Compound & Case & Functional & Remark & Solution energy (taking up fluorite CeO2 and giving off monoclinic HfO2) [eV per Ce] & Magnitude of the change on doping in the vacuum-level step [eV] \\
\hline
a free-standing (-111) film of 6 cation layers cut from monoclinic (P21/c) HfO2 & bare, doped with 1 Ce for Hf per 44 Å² cell, dopants in the middle layers & PBEsol on r2SCAN+rVV10 geometries & not checked against measurements & 0.918 & 0.04 \\